Computed values

HSE06 predicts that a neutral W vacancy in WPt6In [P4/mmm] (32-atom cell, from the pure elements) (remark: doubtful: it includes the strain energy of another functional's geometry) has a formation energy E$_f$ of 0.07 eV.
r2SCAN gives MgAg$_2$Ga$_5$ [Pbam] a density of states within about 0.4 eV of the Fermi energy of 0.310 states/eV per atom.
PBEsol gives the (10-10) surface of Fe2Mo [P63/mmc] (8.0 Å film) an avg. NN distance r$_{NN}$ of 2.379 Å, a vertical distance between the film's topmost and bottommost nuclei of 6.920 Å and a closest atom–atom distance of 2.186 Å.
PBEsol gives a (110)-oriented surface of M-type GdTaO$_4$ [C2/c] (t$_{film}$ = 14.4 Å) a γ$_{surf}$ of 1.07 J/m2.
r2SCAN gives a (100)-oriented surface of In$_3$Sn [I4/mmm] (t$_{film}$ = 9.4 Å) a work function φ of 4.05 eV.
MS1 gives Ag substituting for Zn (site 1 of 3) in TiNi3Zn2 [P-3m1] (1 in 12) a density of states within about 0.4 eV of the Fermi energy of 0.658 states/eV per atom.
r2SCAN+D3(BJ)+SOC gives a (010)-oriented surface of Rb$_2$SnZn$_2$Te$_4$ [C2/m] (t$_{film}$ = 6.7 Å) (remark: doubtful: it includes the strain energy of another functional's geometry) a γ$_{surf}$ of 0.40 J/m2.
HSE06 predicts that Pb4S3Te [Fmmm] (remark: doubtful: the cell's symmetry or starting geometry may have kept it from a lower structure) has a calculated band gap E$_g$ of 0.66 eV.
SevenNet-0 (machine-learned potential) gives P substituting for O (next to 4 La) in La2Zr2O7 [Fd-3m] (1 in 28) a ΔE$_{sub}$ of 7.86 eV.
HSE06 gives a neutral Mg vacancy (site 1 of 3) in Mg3TiRh4 [P4/mmm] (32-atom cell, from the pure elements) (remark: doubtful: it includes the strain energy of another functional's geometry) a formation energy E$_f$ of 3.93 eV.
PBEsol+DMFT predicts that a neutral nickel vacancy in Ir$_3$NiB$_3$ [R$\bar{3}$] (28-site supercell) has a largest long-lived d-shell local moment in the paramagnetic state of 0.079 Bohr magnetons and a largest instantaneous d-shell magnetic moment of 1.052 Bohr magnetons.
LDA predicts that a (11$\bar{2}$0) thin film of ordered YAs$_{0.5}$Sb$_{0.5}$ (film thickness ~8 Å, plane indexed on the ordered lattice) has a work function φ of 3.98 eV.
r2SCAN predicts that a (110)-oriented surface of CoCuAl$_2$ [Fm$\bar{3}$m] (t$_{film}$ = 6.1 Å) has a work function φ of 4.75 eV.
PET-OMat-S (machine-learned potential) gives Ga4AlP3Sb2 [Cm] (remark: without LO-TO splitting) a highest-frequency Γ mode without LO–TO splitting of 406 1/cm.
HSE06 gives a cobalt dopant on an indium site in In$_2$Si$_2$O$_7$ [C2/m] (site fraction 1/6) a ΔE$_{sub}$ of 1.60 eV.
PBEsol predicts that Au$_2$Ag$_3$In$_2$ [C2/m] has a density of states within about 0.2 eV of the Fermi energy of 0.272 states/eV per atom.
HSE06 predicts that the (101) surface of FeRh3Al2 [P4/mmm] (11.2 Å film) has a net magnetic moment μ of 0.76 μB/atom.
PET-MAD-S 1.6 (machine-learned potential) gives HfNb2N [P4/nmm] a stiffness matrix element C44 of 38.59 GPa, a ν$_H$ of 0.342, a polycrystalline longitudinal sound velocity of 4.762 km/s, a polycrystalline shear wave velocity of 2.335 km/s and a Debye temperature Θ$_D$ from the average sound velocity of 316.7 K.
r2SCAN gives PdCuSn$_4$ [Fmmm] a density of states within about 0.4 eV of the Fermi energy of 0.384 states/eV per atom.
PET-OMat-S (machine-learned potential) predicts that a manganese dopant on a copper site in stannite Cu$_2$HgSnSe$_4$ (site fraction 1/8) has a ΔE$_{sub}$ of -0.10 eV.
PBEsol predicts that a neutral Ni vacancy in Y2NiGe3 [P6/mmm] (24-atom cell, from the pure elements) has a formation energy E$_f$ of 0.89 eV.
HSE06 predicts that a zinc dopant on an aluminum site (11-fold site) in MgPtAl$_5$ [P4/mmm] (site fraction 1/20) has a density of states within about 0.4 eV of the Fermi energy of 0.287 states/eV per atom.
PBEsol predicts that the (010) surface of Mg2La3Au3Sn [Amm2] (13.1 Å film) has a work function φ of 3.06 eV.
LDA gives FePt$_2$Zn [P4/mmm] a net magnetic moment μ of 0.83 μB/atom.